Calculated properties

An O atom (bonded to 3 Ga; 3.28 Å from the defect) at an O vacancy (charge 0; the missing O was bonded to 1 In and 2 Ga; nearest metals In at 1.8 Å, Ga at 1.8 Å, Ga at 3.0 Å, Ga at 3.1 Å and Ga at 3.5 Å) in amorphous In-Ga oxide (In:Ga = 1:5) was studied in DFT (r2SCAN) (remark: not checked against measurements; a learned potential made the glass; with the core hole its sign may differ), where its initial-state O 1s binding-energy shift (relative to its element's mean in the defect-free film) equals 0.01 eV and its initial-state O 1s binding-energy shift (relative to the same atom without the defect) equals -0.05 eV.

Within r2SCAN+rVV10//rev-vdW-DF2, the decomposition of SiHCl2* into SiCl2* and H* over the Mo/Si-terminated (110) facet of MoSi2 in its tetragonal phase (remark: not checked against measurements) is found to have a reaction energy (each species adsorbed separately) of -0.07 eV.

H on N's site at the threading edge (a-type) dislocation in AlN (aluminum nitride) in P63mc (Burgers vector 1/3⟨11-20⟩, line along [0001], glide plane (1-100), core structure: 4 ring, one defect per 10.0 Å of line) was studied in dielectric-dependent r2SCAN hybrid on r2SCAN geometries (remark: the same calculation in r2SCAN missed its lab check in Si; the clean core has a lower form, which was corrected for; the core shifts or is rebuilt, so it depends on the defects' spacing), where its binding energy to the dislocation (positive if they attract, Fermi level at mid-gap, charge 0 at the core and +2 in the bulk) equals 3.92 eV.

A Ga atom (neighbours O at 1.78, 1.82 and 1.88 Å; H at 1.67 Å; nearest metal Ga at 2.93 Å; 1.67 Å from the defect) at an O vacancy holding one H (charge +1; as H on metal; the missing O was bonded to 2 Ga; nearest metals Ga at 1.8 Å, Ga at 2.0 Å, Ga at 2.7 Å, In at 3.3 Å and In at 3.6 Å) in amorphous In-Ga oxide (In:Ga = 1:2) was studied in LAK on r2SCAN geometries (remark: such values missed their lab check; a learned potential made the glass), where its quadrupole coupling C_Q of ⁷¹Ga equals 26.3 MHz and its field-gradient asymmetry η equals 0.86.

interstitial hydrogen in amorphous indium gallium magnesium oxide (In:Ga:Mg = 1:1:1) (charge state -1, hydroxyl group, O–Mg bonds 2.07 and 2.62 Å, O–In bond 2.11 Å, nearest H···O contact 1.8 Å) was studied in DFT (r2SCAN) (remark: a learned potential made the glass; this method's wavenumbers just missed their lab check), where its harmonic O-H stretch wavenumber equals 3235 cm-1, its O-H bond length equals 0.988 Å and its Bader charge of H equals 0.60 e.

The etch step CF3I(g) → CF3 (on 1 Ge) + I (on 1 Ge) (CF3I breaking its C-I bond) on bare Ge(111), with adatoms and rest atoms (2×2) (1.66 nm² surface cell) was studied in rev-vdW-DF2//r2SCAN+rVV10 (remark: not checked against measurements), where its adsorption energy before reaction (negative if bound) equals -0.44 eV and its reaction energy (from the separated reactants to the product) equals -1.77 eV.

Within binary-encounter-Bethe (BEB) theory on G0W0 levels//ωB97X-D3(BJ), gaseous Ga(NMe2) (name: (dimethylamido)gallium) (remark: not checked against measurements) is found to have an electron-impact ionization rate coefficient (Maxwellian electrons, kT = 2 eV) of 6.5e-16 m³/s, an electron-impact ionization rate coefficient (Maxwellian electrons, kT = 3 eV) of 4e-15 m³/s, an electron-impact ionization rate coefficient (Maxwellian electrons, kT = 5 eV) of 2.1e-14 m³/s and an electron-impact ionization rate coefficient (Maxwellian electrons, kT = 10 eV) of 9.3e-14 m³/s.

Si on Hf's site next to Ta on Hf's site in HfO2 in Pca21 (charge -2, spin 1/2, about C1 symmetry, nucleus: O with 1 Ta at 1.99 Å and 2 Hf at 2.05 to 2.15 Å, 1.99 Å from the atom with the most spin) was studied in DD-PBE0 on HSE06 geometries (remark: the electron may be partly the host's own), where its isotropic ¹⁷O hyperfine coupling a equals 2.81 MHz, its axial ¹⁷O hyperfine coupling b (A∥ = a + 2b) equals -2.75 MHz, its quadrupole coupling eQVzz/h of ¹⁷O equals 1.79 MHz and its net spin on the atom (in its Voronoi cell) equals 0.028 electrons.

Within r2SCAN+rVV10 with HSE06 band edges, interstitial Ru in GaAlSb2 in P-4m2 (an ordered alloy, in the growth that favours it most, with chemical potentials relative to the elements of -1.3 eV for Ru) (remark: a lower state may be missing; not checked against measurements) is found to have a formation energy with Fermi level at valence band top (charge +2) of 3.16 eV, a formation energy with Fermi level at valence band top (charge +1) of 3.19 eV, a formation energy with Fermi level at valence band top (charge 0) of 3.41 eV, a formation energy with Fermi level at valence band top (charge -1) of 4.84 eV, a formation energy with Fermi level at valence band top (charge -2) of 5.84 eV and a formation energy with Fermi level in mid gap of 3.41 eV.

The step along [010] on the (100) surface of Pt (platinum) in Fm-3m (obtained from the unreconstructed stepped (501) surface with single-layer steps and 9.8 Å terraces) was studied in RPBE on rescaled PBEsol geometries (remark: such dipoles came out smaller than the few measured ones), where its step dipole moment per period (positive if it lowers the work function) equals 0.165 D.

Within DFT (r2SCAN), an added Cr atom in HfB2 (hafnium diboride) in P6/mmm (kick-out configuration on an B site) is found to have a magnetic moment of Cr of 2.04 μB, a relaxation volume of 25.9 Å³ and a shortest Cr-B distance of 1.95 Å.

In experiments on Co (Fm-3m), the mean surface energy is 2.282 J/m² (high temperature, near melting point). Within LDA on rescaled PBEsol geometries, the (335) face of Co (cobalt) in Fm-3m (vicinal to (111), no surface reconstruction) (remark: not checked against measurements) is found to have a surface energy of 3.1 J/m².